DFT results

excess Mo atom in non-crystalline ZrSiO4, charge: 0, configurational average over supercells by r2SCAN (remark: a learned potential made the glass) => Bader charge of Mo at the start of migration 0.85 e, initial-state total magnetic moment for migration 2 Bohr magnetons, distance from Mo to its nearest atom at the start of migration 2.05 Å, strain energy of the glass in the initial state of migration 2.52 eV
ZrSi2 (Cmcm), Mo migration by the interstitial mechanism, axes c < a < b by r2SCAN => Bader charge of Mo in the lowest-energy configuration -0.59 e, local magnetic moment on Mo in the most stable configuration 0 Bohr magnetons, ΔV_rel (ground state) 23.8 Å3, nearest molybdenum-silicon separation in the lowest-energy state 2.34 Å, nearest molybdenum-zirconium separation in the lowest-energy state 2.91 Å